Computed values

Formula & Case & Functional & Remark & Segregation energy from the same sort of site in bulk NiAl (negative if bound) (most stable site) [eV] \\
\hline
Ni on the Al site at the Σ3 (111)[1-10] symmetric tilt grain boundary of CsCl-type NiAl & solute concentration per unit boundary area: 1.76 nm⁻² & RPBE & not checked against measurements & -0.04 \\